Relaxed structures from a DFT study of interstitial H near the interface of pseudomorphic Al0.5Ga0.5N on GaN(0001)

They can include metastable forms and reference structures, such as a clean host or a free molecule. Learned potentials proposed many of the starting structures, and made any amorphous part.

A periodic cell (Al40Ga120HN160, charge +1), relaxed in r2SCAN:
321
Lattice="12.7344 0 0 0 11.0283 0 0 0 25.6158" pbc="T T T"
N -0.001 1.845 0.719
N 3.182 1.843 0.675
N 6.371 1.845 0.719
N 9.549 1.842 0.673
N 1.589 4.596 0.673
N 4.778 4.598 0.719
N 7.958 4.598 0.674
N 11.143 4.601 0.719
N 3.185 7.361 0.727
N 6.37 7.357 0.67
N 9.552 7.358 0.719
N 12.727 7.357 0.67
N 1.587 10.121 0.713
N 4.78 10.119 0.667
N 7.962 10.115 0.718
N 11.139 10.113 0.672
Ga 1.594 0.932 1.333
Ga 4.773 0.926 1.321
Ga 7.966 0.926 1.335
Ga 11.135 0.92 1.323
Ga 0.001 3.683 1.335
Ga 3.178 3.679 1.324
Ga 6.376 3.683 1.335
Ga 9.545 3.676 1.324
Ga 1.575 6.431 1.303
Ga 4.792 6.437 1.316
Ga 7.957 6.433 1.322
Ga 11.144 6.439 1.335
Ga 3.188 9.218 1.3
Ga 6.366 9.193 1.319
Ga 9.556 9.197 1.335
Ga 12.725 9.193 1.318
N 1.592 0.93 3.295
N 4.774 0.928 3.287
N 7.961 0.924 3.294
N 11.14 0.922 3.286
N 0 3.684 3.296
N 3.181 3.686 3.294
N 6.37 3.684 3.296
N 9.548 3.678 3.288
N 1.586 6.442 3.279
N 4.78 6.444 3.287
N 7.957 6.435 3.287
N 11.144 6.437 3.295
N 3.185 9.236 3.271
N 6.367 9.193 3.285
N 9.552 9.195 3.294
N 12.73 9.193 3.285
Ga 3.182 7.405 3.755
Ga 3.184 1.845 3.923
Ga 6.37 1.842 3.917
Ga 9.551 1.842 3.923
Ga 12.729 1.842 3.917
Ga 1.585 4.598 3.918
Ga 4.781 4.598 3.914
Ga 7.963 4.599 3.925
Ga 11.138 4.598 3.921
Ga 6.375 7.359 3.918
Ga 9.549 7.356 3.917
Ga 12.727 7.359 3.918
Ga 1.578 10.123 3.905
Ga 4.789 10.124 3.909
Ga 7.962 10.115 3.918
Ga 11.139 10.116 3.922
H 3.187 6.253 5.479
N 3.182 7.216 5.842
N 0.002 1.829 5.879
N 3.184 1.836 5.884
N 6.364 1.829 5.879
N 9.551 1.838 5.882
N 1.591 4.607 5.89
N 4.775 4.607 5.888
N 7.958 4.593 5.885
N 11.143 4.592 5.883
N 6.394 7.36 5.882
N 9.55 7.356 5.878
N 12.707 7.36 5.882
N 1.594 10.083 5.871
N 4.773 10.084 5.873
N 7.96 10.111 5.879
N 11.141 10.112 5.881
Ga 1.59 0.917 6.518
Ga 4.776 0.918 6.518
Ga 7.962 0.918 6.519
Ga 11.138 0.918 6.519
Ga 3.183 3.67 6.533
Ga 6.373 3.662 6.519
Ga 9.551 3.671 6.521
Ga 12.726 3.662 6.519
Ga 7.982 6.427 6.523
Ga 11.118 6.427 6.523
Ga 3.183 9.25 6.529
Ga 6.385 9.194 6.525
Ga 9.55 9.192 6.52
Ga 12.717 9.193 6.525
Ga 1.459 6.409 6.598
Ga 4.908 6.408 6.6
N 1.593 0.905 8.471
N 4.773 0.905 8.469
N 7.958 0.914 8.475
N 11.142 0.914 8.473
N 0 3.667 8.475
N 3.183 3.67 8.481
N 6.365 3.668 8.475
N 9.55 3.672 8.474
N 1.578 6.426 8.507
N 4.787 6.426 8.51
N 7.96 6.427 8.476
N 11.14 6.427 8.479
N 3.183 9.16 8.452
N 6.369 9.183 8.475
N 9.55 9.185 8.476
N 12.731 9.183 8.475
Ga 3.184 1.827 9.115
Ga 6.367 1.827 9.116
Ga 9.551 1.835 9.114
Ga 12.731 1.827 9.116
Ga 1.588 4.575 9.131
Ga 4.777 4.573 9.134
Ga 7.961 4.588 9.116
Ga 11.139 4.587 9.118
Ga 3.182 7.335 9.129
Ga 9.549 7.348 9.121
Ga 6.387 7.355 9.139
Ga 12.716 7.355 9.139
Ga 1.584 10.098 9.117
Ga 4.782 10.099 9.114
Ga 7.962 10.107 9.118
Ga 11.139 10.108 9.116
N 3.185 1.832 11.064
N 6.363 1.829 11.069
N 9.552 1.834 11.065
N 12.732 1.829 11.069
N 1.593 4.589 11.073
N 4.772 4.586 11.079
N 7.96 4.591 11.066
N 11.14 4.588 11.072
N 3.18 7.343 11.072
N 6.372 7.349 11.078
N 9.548 7.346 11.073
N 12.733 7.349 11.078
N 1.592 10.098 11.065
N 4.774 10.101 11.06
N 7.955 10.103 11.071
N 11.144 10.105 11.066
Ga 1.593 0.913 11.703
Ga 4.772 0.911 11.714
Ga 7.96 0.915 11.704
Ga 11.139 0.913 11.715
Ga 3.181 3.666 11.721
Ga 6.37 3.668 11.708
Ga 9.548 3.669 11.715
Ga 12.732 3.668 11.708
Ga 1.587 6.425 11.721
Ga 4.778 6.427 11.71
Ga 7.96 6.424 11.722
Ga 11.139 6.426 11.711
Ga 3.184 9.184 11.709
Ga 6.366 9.187 11.72
Ga 9.551 9.186 11.706
Ga 12.73 9.187 11.72
N 1.623 0.932 13.651
N 4.743 0.896 13.675
N 7.99 0.934 13.653
N 11.111 0.897 13.676
N 0.031 3.69 13.655
N 3.152 3.653 13.68
N 6.399 3.69 13.655
N 9.519 3.654 13.677
N 1.56 6.411 13.679
N 4.806 6.447 13.656
N 7.928 6.411 13.681
N 11.173 6.447 13.657
N 3.215 9.204 13.654
N 6.335 9.17 13.678
N 9.582 9.205 13.654
N 12.703 9.169 13.678
Ga 0.001 1.834 14.276
Al 3.183 1.833 14.263
Ga 6.368 1.834 14.276
Al 9.55 1.835 14.262
Al 1.591 4.59 14.265
Ga 4.777 4.591 14.277
Al 7.959 4.591 14.265
Ga 11.143 4.591 14.277
Al -0.001 7.349 14.264
Ga 3.184 7.349 14.279
Al 6.367 7.349 14.264
Ga 9.552 7.35 14.278
Ga 1.593 10.107 14.277
Al 4.775 10.106 14.265
Ga 7.96 10.107 14.276
Al 11.142 10.107 14.264
N 3.15 1.816 16.155
N 9.517 1.817 16.155
N 0.029 1.853 16.23
N 6.396 1.853 16.23
N 1.558 4.574 16.156
N 4.804 4.61 16.232
N 7.926 4.573 16.156
N 11.172 4.61 16.232
N 6.333 7.331 16.156
N 12.701 7.331 16.156
N 3.213 7.367 16.232
N 9.58 7.367 16.232
N 1.621 10.124 16.232
N 4.742 10.088 16.156
N 7.988 10.124 16.231
N 11.109 10.088 16.156
Al 1.596 0.92 16.798
Ga 4.767 0.912 16.803
Al 7.963 0.92 16.797
Ga 11.134 0.913 16.802
Al 0.004 3.676 16.798
Ga 3.175 3.669 16.803
Al 6.371 3.676 16.798
Ga 9.542 3.669 16.803
Ga 1.583 6.426 16.803
Al 4.779 6.434 16.799
Ga 7.95 6.426 16.803
Al 11.147 6.434 16.798
Al 3.188 9.191 16.799
Ga 6.359 9.184 16.803
Al 9.555 9.191 16.798
Ga 12.726 9.184 16.803
N 1.626 0.939 18.691
N 7.993 0.939 18.69
N 0.035 3.696 18.69
N 6.402 3.696 18.69
N 4.81 6.453 18.691
N 11.177 6.453 18.691
N 3.218 9.21 18.692
N 9.585 9.21 18.69
N 4.743 0.9 18.76
N 11.11 0.9 18.759
N 3.151 3.657 18.76
N 9.518 3.657 18.76
N 1.559 6.414 18.761
N 7.926 6.414 18.76
N 6.335 9.171 18.761
N 12.702 9.171 18.761
Ga 0.007 1.842 19.329
Al 3.179 1.835 19.328
Ga 6.375 1.842 19.329
Al 9.546 1.835 19.328
Al 1.587 4.592 19.329
Ga 4.783 4.599 19.329
Al 7.954 4.592 19.328
Ga 11.15 4.599 19.329
Al 6.362 7.349 19.329
Al 12.729 7.349 19.329
Ga 3.191 7.356 19.33
Ga 9.558 7.357 19.328
Ga 1.599 10.114 19.33
Al 4.771 10.107 19.329
Ga 7.966 10.114 19.329
Al 11.137 10.107 19.328
N 3.148 1.819 21.221
N 9.515 1.819 21.221
N 1.556 4.576 21.222
N 7.923 4.576 21.221
N 6.331 7.333 21.222
N 12.699 7.333 21.221
N 4.74 10.091 21.222
N 11.106 10.091 21.22
N 0.031 1.858 21.291
N 6.398 1.858 21.291
N 4.806 4.615 21.292
N 11.173 4.615 21.291
N 3.215 7.372 21.293
N 9.582 7.372 21.29
N 1.623 10.129 21.292
N 7.99 10.129 21.29
Al 1.596 0.925 21.857
Ga 4.767 0.917 21.855
Al 7.963 0.923 21.857
Ga 11.133 0.916 21.855
Al 0.003 3.68 21.857
Ga 3.175 3.673 21.855
Al 6.372 3.68 21.857
Ga 9.542 3.672 21.856
Ga 1.582 6.43 21.856
Al 4.78 6.437 21.858
Ga 7.951 6.429 21.855
Al 11.146 6.437 21.857
Al 3.188 9.195 21.858
Ga 6.359 9.187 21.854
Al 9.555 9.194 21.857
Ga 12.724 9.187 21.854
N 1.627 0.946 23.754
N 4.741 0.905 23.817
N 7.995 0.943 23.754
N 11.108 0.903 23.817
N 0.035 3.7 23.754
N 3.149 3.66 23.817
N 6.404 3.7 23.754
N 9.516 3.659 23.817
N 1.557 6.417 23.82
N 7.925 6.416 23.816
N 4.811 6.457 23.757
N 11.177 6.457 23.753
N 3.219 9.216 23.757
N 6.334 9.174 23.816
N 9.586 9.214 23.754
N 12.698 9.174 23.815
Ga 0.003 1.845 24.378
Al 3.181 1.841 24.387
Ga 6.373 1.845 24.378
Al 9.548 1.84 24.387
Al 1.588 4.595 24.385
Ga 4.781 4.599 24.375
Al 7.957 4.597 24.387
Ga 11.146 4.601 24.378
Ga 3.188 7.359 24.376
Al 6.368 7.355 24.383
Ga 9.555 7.358 24.378
Al 12.728 7.355 24.383
Ga 1.592 10.119 24.371
Al 4.777 10.114 24.381
Ga 7.965 10.116 24.377
Al 11.138 10.112 24.386

A periodic cell (Al40Ga120HN160, charge +1), relaxed in r2SCAN:
321
Lattice="12.7344 0 0 0 11.0283 0 0 0 25.6158" pbc="T T T"
N 3.208 1.776 0.668
N 6.371 1.837 0.725
N 9.544 1.844 0.676
N 12.732 1.845 0.723
N 4.833 4.602 0.712
N 7.97 4.607 0.666
N 11.096 4.617 0.712
N 1.412 4.702 0.669
N 6.356 7.34 0.677
N 3.176 7.354 0.723
N 9.537 7.365 0.72
N 12.687 7.4 0.667
N 1.589 10.118 0.725
N 4.781 10.075 0.668
N 7.954 10.11 0.721
N 11.125 10.125 0.673
Ga 4.82 0.839 1.339
Ga 7.972 0.914 1.349
Ga 11.124 0.918 1.336
Ga 9.53 3.675 1.337
Ga 7.951 6.437 1.337
Ga 11.123 6.453 1.348
Ga 1.531 6.561 1.341
Ga 3.184 9.199 1.349
Ga 6.372 9.169 1.336
Ga 9.549 9.199 1.348
Ga 12.706 9.223 1.336
Ga 1.582 0.92 1.36
Ga 3.584 3.429 1.437
Ga 6.449 3.676 1.351
Ga 12.615 3.661 1.356
H 2.009 4.395 1.431
Ga 4.773 6.447 1.359
N 1.591 0.922 3.306
N 4.776 0.913 3.293
N 7.961 0.92 3.301
N 11.139 0.922 3.293
N 3.201 3.661 3.289
N 6.372 3.676 3.301
N 9.547 3.676 3.294
N 12.731 3.678 3.295
N 1.584 6.438 3.285
N 4.773 6.434 3.306
N 7.954 6.431 3.294
N 11.14 6.437 3.3
N 3.183 9.192 3.301
N 6.365 9.187 3.294
N 9.55 9.194 3.301
N 12.728 9.194 3.294
Ga 6.372 1.834 3.942
Ga 9.55 1.839 3.942
Ga 12.727 1.836 3.941
Ga 1.581 4.603 3.935
Ga 7.966 4.6 3.948
Ga 11.133 4.602 3.942
Ga 3.18 7.356 3.941
Ga 6.371 7.355 3.943
Ga 9.545 7.356 3.937
Ga 12.723 7.36 3.945
Ga 1.586 10.105 3.939
Ga 4.778 10.099 3.947
Ga 7.958 10.109 3.938
Ga 11.137 10.113 3.942
Ga 3.181 1.806 3.967
Ga 4.799 4.612 3.963
N -0.001 1.839 5.891
N 3.184 1.836 5.901
N 6.365 1.838 5.892
N 9.55 1.839 5.893
N 1.597 4.593 5.877
N 4.776 4.595 5.899
N 7.959 4.596 5.896
N 11.142 4.596 5.891
N 3.181 7.352 5.89
N 6.365 7.352 5.893
N 9.548 7.353 5.89
N 12.733 7.352 5.892
N 1.59 10.109 5.891
N 4.774 10.108 5.894
N 7.957 10.109 5.891
N 11.141 10.111 5.893
Ga 1.586 0.916 6.538
Ga 4.779 0.916 6.539
Ga 7.959 0.918 6.533
Ga 11.14 0.92 6.534
Ga 3.184 3.676 6.537
Ga 6.371 3.673 6.539
Ga 9.551 3.676 6.535
Ga 12.733 3.676 6.531
Ga 1.59 6.434 6.531
Ga 4.774 6.438 6.538
Ga 7.959 6.435 6.535
Ga 11.139 6.435 6.534
Ga 3.18 9.19 6.535
Ga 6.368 9.19 6.534
Ga 9.548 9.191 6.532
Ga 12.732 9.192 6.533
N 1.589 0.919 8.488
N 4.774 0.919 8.486
N 7.957 0.919 8.486
N 11.141 0.92 8.484
N 0 3.677 8.482
N 3.182 3.676 8.483
N 6.365 3.676 8.489
N 9.55 3.677 8.484
N 1.59 6.432 8.48
N 4.773 6.433 8.488
N 7.957 6.434 8.485
N 11.14 6.434 8.486
N 3.181 9.19 8.486
N 6.365 9.19 8.484
N 9.549 9.191 8.486
N 12.733 9.19 8.483
Ga 3.183 1.838 9.124
Ga 6.365 1.837 9.128
Ga 9.55 1.839 9.123
Ga 12.731 1.839 9.125
Ga 1.591 4.596 9.124
Ga 4.773 4.595 9.127
Ga 7.96 4.597 9.124
Ga 11.14 4.595 9.124
Ga -0.001 7.353 9.121
Ga 3.179 7.351 9.126
Ga 6.367 7.353 9.124
Ga 9.548 7.353 9.125
Ga 1.588 10.108 9.127
Ga 4.775 10.109 9.124
Ga 7.956 10.109 9.125
Ga 11.142 10.11 9.122
N 3.184 1.84 11.075
N 6.363 1.837 11.081
N 9.551 1.84 11.074
N 12.73 1.838 11.079
N 1.592 4.597 11.074
N 4.771 4.594 11.08
N 7.959 4.597 11.075
N 11.139 4.594 11.079
N 0.001 7.354 11.073
N 3.178 7.351 11.079
N 6.367 7.354 11.075
N 9.546 7.351 11.08
N 1.587 10.108 11.08
N 4.775 10.111 11.075
N 7.954 10.108 11.08
N 11.143 10.111 11.074
Ga 1.591 0.92 11.71
Ga 4.771 0.918 11.721
Ga 7.959 0.92 11.71
Ga 11.139 0.918 11.72
Ga -0.001 3.678 11.71
Ga 3.179 3.675 11.721
Ga 6.367 3.677 11.71
Ga 9.547 3.675 11.72
Ga 1.587 6.432 11.721
Ga 4.774 6.435 11.71
Ga 7.955 6.433 11.721
Ga 11.142 6.434 11.709
Ga 3.182 9.191 11.71
Ga 6.363 9.19 11.721
Ga 9.55 9.192 11.709
Ga 12.73 9.189 11.72
N 1.621 0.938 13.661
N 4.742 0.902 13.685
N 7.988 0.938 13.661
N 11.11 0.902 13.684
N 0.03 3.696 13.661
N 3.15 3.659 13.686
N 6.396 3.695 13.662
N 9.518 3.659 13.685
N 1.558 6.416 13.685
N 7.926 6.416 13.685
N 4.804 6.452 13.661
N 11.172 6.452 13.661
N 3.213 9.209 13.662
N 6.333 9.173 13.685
N 9.58 9.21 13.661
N 12.701 9.173 13.685
Ga -0.001 1.84 14.279
Al 3.182 1.839 14.267
Ga 6.366 1.84 14.278
Al 9.549 1.839 14.266
Al 1.59 4.596 14.267
Ga 4.774 4.597 14.279
Al 7.957 4.596 14.266
Ga 11.142 4.597 14.278
Ga 3.182 7.354 14.279
Al 6.365 7.353 14.266
Ga 9.55 7.354 14.278
Al 12.732 7.353 14.267
Ga 1.591 10.111 14.279
Al 4.773 10.11 14.267
Ga 7.958 10.111 14.278
Al 11.141 10.11 14.266
N 3.148 1.821 16.163
N 9.516 1.82 16.161
N 0.028 1.857 16.238
N 6.394 1.856 16.238
N 1.557 4.577 16.163
N 4.802 4.613 16.238
N 7.923 4.577 16.162
N 11.17 4.614 16.238
N 6.331 7.334 16.162
N 12.7 7.334 16.162
N 3.21 7.37 16.238
N 9.578 7.37 16.236
N 1.619 10.128 16.238
N 4.74 10.091 16.163
N 7.986 10.127 16.236
N 11.108 10.092 16.161
Al 1.594 0.923 16.801
Ga 4.765 0.916 16.804
Al 7.961 0.923 16.798
Ga 11.133 0.916 16.803
Al 0.002 3.68 16.801
Ga 3.173 3.673 16.806
Al 6.369 3.68 16.8
Ga 9.541 3.673 16.803
Ga 1.581 6.43 16.805
Al 4.777 6.437 16.8
Ga 7.949 6.43 16.802
Al 11.145 6.437 16.799
Al 3.185 9.194 16.8
Ga 6.357 9.187 16.803
Al 9.553 9.194 16.798
Ga 12.724 9.187 16.803
N 1.625 0.942 18.698
N 7.992 0.941 18.693
N 0.033 3.699 18.698
N 6.399 3.698 18.696
N 4.807 6.454 18.697
N 11.175 6.455 18.695
N 3.216 9.211 18.696
N 9.583 9.213 18.693
N 4.74 0.902 18.767
N 11.109 0.903 18.765
N 3.148 3.659 18.77
N 9.517 3.659 18.765
N 1.557 6.416 18.768
N 7.924 6.416 18.764
N 6.332 9.173 18.765
N 12.7 9.174 18.765
Ga 0.005 1.844 19.331
Al 3.177 1.837 19.332
Ga 6.373 1.843 19.327
Al 9.544 1.837 19.327
Al 1.585 4.594 19.333
Ga 4.78 4.601 19.331
Al 7.952 4.595 19.327
Ga 11.147 4.602 19.329
Ga 3.188 7.358 19.33
Al 6.36 7.351 19.328
Ga 9.555 7.359 19.327
Al 12.727 7.352 19.33
Ga 1.597 10.116 19.329
Al 4.769 10.107 19.329
Ga 7.964 10.115 19.328
Al 11.135 10.109 19.328
N 3.147 1.82 21.232
N 9.512 1.819 21.222
N 1.554 4.577 21.234
N 7.921 4.577 21.222
N 6.327 7.332 21.224
N 12.695 7.336 21.226
N 4.737 10.088 21.225
N 11.103 10.092 21.223
N 0.029 1.86 21.298
N 6.398 1.856 21.293
N 4.803 4.613 21.302
N 11.171 4.616 21.296
N 3.211 7.372 21.299
N 9.578 7.373 21.292
N 1.621 10.131 21.295
N 7.987 10.129 21.293
Al 1.592 0.923 21.86
Ga 4.769 0.912 21.852
Al 7.962 0.921 21.857
Ga 11.13 0.917 21.855
Ga 3.173 3.672 21.858
Al 6.373 3.677 21.854
Ga 9.539 3.671 21.851
Al 12.733 3.681 21.861
Ga 1.577 6.435 21.857
Al 4.776 6.438 21.858
Ga 7.948 6.431 21.854
Al 11.141 6.44 21.856
Al 3.184 9.195 21.858
Ga 6.358 9.185 21.854
Al 9.552 9.195 21.857
Ga 12.721 9.192 21.853
N 1.626 0.944 23.762
N 4.745 0.894 23.819
N 7.994 0.94 23.757
N 11.106 0.906 23.819
N 0.033 3.704 23.766
N 3.148 3.657 23.843
N 6.405 3.694 23.755
N 9.513 3.657 23.813
N 1.548 6.417 23.829
N 7.92 6.415 23.817
N 4.806 6.453 23.762
N 11.17 6.46 23.754
N 3.214 9.212 23.758
N 6.333 9.166 23.817
N 9.583 9.215 23.755
N 12.695 9.182 23.816
Ga 0 1.843 24.379
Al 3.186 1.825 24.373
Ga 6.376 1.838 24.378
Al 9.545 1.84 24.389
Al 1.588 4.598 24.365
Ga 4.79 4.599 24.361
Al 7.959 4.598 24.38
Ga 11.133 4.607 24.372
Al 6.363 7.35 24.39
Ga 3.183 7.358 24.379
Ga 9.547 7.362 24.381
Al 12.715 7.366 24.381
Ga 1.591 10.114 24.382
Al 4.774 10.099 24.381
Ga 7.961 10.112 24.381
Al 11.133 10.116 24.387

A periodic cell (Al40Ga120HN160, charge +1), relaxed in r2SCAN:
321
Lattice="12.7344 0 0 0 11.0283 0 0 0 25.6158" pbc="T T T"
N 0.001 1.835 0.721
N 3.182 1.793 0.653
N 6.371 1.835 0.721
N 9.549 1.834 0.677
N 1.585 4.585 0.668
N 4.78 4.586 0.715
N 7.957 4.591 0.678
N 11.144 4.593 0.723
N 3.186 7.343 0.73
N 6.367 7.344 0.679
N 9.553 7.35 0.723
N 12.732 7.345 0.679
N 1.593 10.1 0.723
N 4.775 10.098 0.677
N 7.961 10.106 0.722
N 11.141 10.104 0.677
Ga 3.178 3.62 1.162
Ga 1.584 0.907 1.328
Ga 4.784 0.901 1.316
Ga 7.968 0.916 1.341
Ga 11.134 0.91 1.328
Ga 6.38 3.673 1.337
Ga 9.546 3.668 1.327
Ga 12.731 3.673 1.338
Ga 1.579 6.429 1.325
Ga 4.788 6.434 1.337
Ga 7.958 6.427 1.332
Ga 11.144 6.433 1.344
Ga 3.189 9.187 1.341
Ga 6.367 9.183 1.327
Ga 9.556 9.19 1.342
Ga 12.725 9.183 1.328
H 3.193 4.77 2.882
N 1.597 0.946 3.29
N 4.772 0.943 3.283
N 7.963 0.918 3.298
N 11.14 0.916 3.291
N 6.396 3.669 3.299
N 9.549 3.671 3.289
N 12.71 3.67 3.299
N 3.18 3.81 3.254
N 1.59 6.421 3.299
N 4.778 6.422 3.307
N 7.956 6.435 3.295
N 11.146 6.437 3.302
N 0.001 9.199 3.29
N 3.186 9.194 3.301
N 6.363 9.198 3.29
N 9.553 9.192 3.299
Ga 3.187 1.779 3.946
Ga 6.385 1.834 3.938
Ga 9.552 1.837 3.936
Ga 12.717 1.835 3.937
Ga 7.983 4.601 3.939
Ga 11.119 4.601 3.936
Ga 3.183 7.358 3.945
Ga 6.375 7.367 3.935
Ga 9.55 7.357 3.933
Ga 12.729 7.367 3.935
Ga 1.59 10.11 3.93
Ga 4.778 10.111 3.934
Ga 7.963 10.109 3.932
Ga 11.14 10.111 3.935
Ga 1.462 4.621 4.013
Ga 4.909 4.62 4.014
N 6.37 1.845 5.889
N 9.551 1.843 5.89
N 12.732 1.845 5.889
N 3.185 1.868 5.867
N 1.579 4.603 5.923
N 4.788 4.602 5.923
N 7.961 4.601 5.893
N 11.141 4.601 5.891
N 0.002 7.361 5.889
N 3.184 7.358 5.895
N 6.366 7.36 5.889
N 9.551 7.356 5.888
N 1.594 10.123 5.883
N 4.774 10.123 5.886
N 7.959 10.114 5.887
N 11.143 10.114 5.889
Ga 1.585 0.929 6.529
Ga 4.782 0.929 6.53
Ga 7.963 0.92 6.531
Ga 11.139 0.92 6.531
Ga 3.184 3.693 6.542
Ga 9.551 3.68 6.534
Ga 7.961 6.441 6.532
Ga 11.141 6.44 6.532
Ga 1.588 6.454 6.547
Ga 4.779 6.454 6.548
Ga -0.001 9.2 6.529
Ga 3.183 9.202 6.531
Ga 6.369 9.2 6.529
Ga 9.55 9.194 6.529
Ga 6.386 3.673 6.555
Ga 12.715 3.674 6.554
N 1.594 0.928 8.478
N 4.772 0.928 8.476
N 7.958 0.923 8.484
N 11.143 0.924 8.482
N 3.184 3.683 8.483
N 6.37 3.679 8.497
N 9.551 3.681 8.484
N 12.731 3.68 8.496
N 1.592 6.441 8.49
N 4.775 6.44 8.492
N 7.958 6.438 8.483
N 11.143 6.438 8.485
N 0.001 9.197 8.48
N 3.183 9.197 8.482
N 6.366 9.197 8.48
N 9.55 9.195 8.483
Ga 3.184 1.845 9.126
Ga 6.367 1.839 9.129
Ga 9.552 1.843 9.123
Ga 12.732 1.839 9.129
Ga 1.591 4.602 9.128
Ga 4.776 4.601 9.13
Ga 7.963 4.603 9.128
Ga 11.138 4.601 9.131
Ga 3.182 7.36 9.131
Ga 6.371 7.361 9.125
Ga 9.55 7.357 9.124
Ga 12.733 7.361 9.125
Ga 1.591 10.115 9.123
Ga 4.776 10.116 9.12
Ga 7.958 10.113 9.124
Ga 11.143 10.114 9.121
N 3.185 1.843 11.073
N 6.364 1.839 11.08
N 9.553 1.842 11.073
N 12.732 1.839 11.08
N 1.594 4.6 11.075
N 4.772 4.597 11.081
N 7.961 4.6 11.077
N 11.139 4.598 11.082
N 0.001 7.357 11.074
N 3.181 7.355 11.081
N 6.369 7.357 11.075
N 9.548 7.354 11.078
N 1.589 10.113 11.076
N 4.777 10.115 11.071
N 7.956 10.111 11.077
N 11.144 10.113 11.072
Ga 1.593 0.923 11.712
Ga 4.773 0.921 11.722
Ga 7.96 0.922 11.711
Ga 11.14 0.92 11.721
Ga 0.001 3.68 11.711
Ga 3.181 3.679 11.723
Ga 6.369 3.68 11.711
Ga 9.549 3.677 11.723
Ga 1.589 6.436 11.722
Ga 4.777 6.438 11.712
Ga 7.957 6.436 11.722
Ga 11.143 6.438 11.712
Ga 3.185 9.196 11.71
Ga 6.365 9.193 11.721
Ga 9.552 9.194 11.709
Ga 12.732 9.193 11.72
N 1.624 0.939 13.661
N 4.744 0.903 13.684
N 7.99 0.939 13.66
N 11.111 0.902 13.684
N 0.032 3.696 13.661
N 3.152 3.659 13.685
N 6.398 3.696 13.661
N 9.52 3.659 13.685
N 1.561 6.417 13.684
N 7.928 6.417 13.685
N 4.807 6.453 13.661
N 11.174 6.453 13.661
N 3.215 9.211 13.66
N 6.335 9.174 13.683
N 9.582 9.21 13.659
N 12.704 9.174 13.683
Ga 0.001 1.84 14.28
Al 3.184 1.839 14.268
Ga 6.369 1.84 14.28
Al 9.551 1.839 14.267
Al 1.592 4.596 14.268
Ga 4.777 4.597 14.28
Al 7.959 4.597 14.267
Ga 11.144 4.597 14.28
Al 0 7.354 14.267
Ga 3.185 7.355 14.279
Al 6.367 7.354 14.267
Ga 9.552 7.355 14.279
Ga 1.593 10.112 14.28
Al 4.776 10.111 14.268
Ga 7.96 10.111 14.279
Al 11.143 10.111 14.267
N 3.151 1.819 16.163
N 9.518 1.818 16.161
N 0.03 1.855 16.237
N 6.397 1.855 16.237
N 1.559 4.576 16.162
N 4.805 4.612 16.237
N 7.926 4.576 16.161
N 11.172 4.612 16.237
N 6.334 7.333 16.161
N 12.701 7.333 16.161
N 3.213 7.369 16.237
N 9.58 7.369 16.236
N 1.621 10.126 16.237
N 4.742 10.09 16.162
N 7.989 10.126 16.236
N 11.11 10.09 16.16
Al 1.596 0.921 16.801
Ga 4.767 0.914 16.805
Al 7.963 0.921 16.8
Ga 11.134 0.913 16.804
Al 0.004 3.678 16.801
Ga 3.175 3.671 16.806
Al 6.372 3.678 16.801
Ga 9.543 3.671 16.804
Ga 1.584 6.428 16.805
Al 4.78 6.435 16.801
Ga 7.951 6.428 16.805
Al 11.147 6.435 16.8
Al 3.188 9.192 16.8
Ga 6.359 9.185 16.805
Al 9.555 9.192 16.8
Ga 12.726 9.185 16.805
N 1.627 0.937 18.696
N 7.994 0.937 18.694
N 0.035 3.695 18.696
N 6.402 3.695 18.696
N 4.81 6.451 18.696
N 11.177 6.452 18.695
N 3.219 9.208 18.695
N 9.586 9.209 18.695
N 4.743 0.898 18.766
N 11.11 0.898 18.764
N 3.152 3.655 18.767
N 9.519 3.655 18.764
N 1.56 6.412 18.766
N 7.927 6.413 18.764
N 6.335 9.169 18.764
N 12.702 9.169 18.764
Ga 0.006 1.84 19.329
Al 3.179 1.833 19.331
Ga 6.376 1.84 19.329
Al 9.546 1.833 19.33
Al 1.587 4.59 19.331
Ga 4.783 4.597 19.331
Al 7.955 4.591 19.33
Ga 11.149 4.598 19.33
Al 6.364 7.347 19.33
Al 12.729 7.347 19.33
Ga 3.191 7.354 19.33
Ga 9.558 7.355 19.331
Ga 1.599 10.11 19.33
Al 4.771 10.103 19.329
Ga 7.967 10.111 19.331
Al 11.138 10.104 19.33
N 3.148 1.813 21.228
N 9.515 1.814 21.224
N 1.556 4.571 21.228
N 7.925 4.572 21.224
N 6.333 7.328 21.225
N 12.698 7.328 21.225
N 4.74 10.082 21.224
N 11.107 10.085 21.224
N 0.03 1.852 21.293
N 6.4 1.852 21.293
N 4.807 4.609 21.299
N 11.173 4.61 21.294
N 3.215 7.366 21.295
N 9.582 7.367 21.295
N 1.623 10.121 21.294
N 7.991 10.123 21.295
Al 1.592 0.914 21.854
Ga 4.771 0.907 21.851
Al 7.965 0.917 21.859
Ga 11.133 0.91 21.857
Al 0.001 3.674 21.856
Ga 3.175 3.667 21.856
Al 6.375 3.674 21.856
Ga 9.542 3.667 21.857
Ga 1.582 6.427 21.855
Al 4.78 6.434 21.858
Ga 7.951 6.425 21.858
Al 11.146 6.432 21.86
Al 3.188 9.188 21.859
Ga 6.36 9.181 21.857
Al 9.555 9.189 21.86
Ga 12.724 9.181 21.857
N 1.621 0.929 23.752
N 4.747 0.888 23.815
N 7.996 0.935 23.757
N 11.107 0.894 23.82
N 3.15 3.647 23.83
N 0.031 3.691 23.754
N 6.408 3.691 23.755
N 9.517 3.652 23.821
N 1.557 6.411 23.821
N 7.926 6.409 23.821
N 11.178 6.449 23.758
N 4.812 6.452 23.758
N 3.22 9.204 23.76
N 6.335 9.164 23.821
N 9.587 9.206 23.758
N 12.698 9.165 23.821
Ga 0.001 1.835 24.377
Al 3.181 1.811 24.358
Ga 6.376 1.835 24.377
Al 9.549 1.832 24.39
Al 1.578 4.592 24.373
Ga 4.792 4.597 24.362
Al 7.96 4.59 24.39
Ga 11.144 4.595 24.38
Ga 3.188 7.349 24.383
Al 6.368 7.347 24.39
Al 12.729 7.347 24.39
Ga 9.556 7.352 24.382
Ga 1.594 10.102 24.379
Al 4.776 10.098 24.388
Ga 7.966 10.107 24.381
Al 11.139 10.103 24.39
